| Crystal | System | Method | Remark | Arrhenius activation energy of molecular desorption at 400 °C [eV] | Base-10 logarithm of the rate constant for desorption of the intact molecule in s⁻¹ at 250 °C | Base-10 logarithm of the rate constant for desorption of the intact molecule in s⁻¹ at 400 °C |
|---|---|---|---|---|---|---|
| non-crystalline SiO2 with 4.1 surface OH groups per square nanometer | MoO2Cl2 adsorbed on a full inhibitor layer of dichlorodimethylsilane (bound by SiMe2Cl2 + H* → SiC2H6Cl* + HCl; 2.8 per nm²), less one molecule per cell,, 1.45 nm² surface unit cell | transition-state theory on ωB97M-V//r2SCAN+rVV10 | not checked against measurements; one patch of a glass that a learned potential made; the slab has a lower form; with estimated vibrations | 0.71 | 10.8 | 12.3 |